HSE06 ΔSCF on r2SCAN geometries gives the Hf_Al–Va_Al center in wurtzite AlN in P6₃mc, no. 186 (charge -2, atom: Hf with 5 N at 1.93 to 2.49 Å, part of the defect) (remark: such values missed their lab check, which had only other elements; the frozen core may make Hf's shifts 10 to 20% too large) a Hf 4f XPS chemical shift vs. Hf on the Al site (q = +1) of -1.79 eV.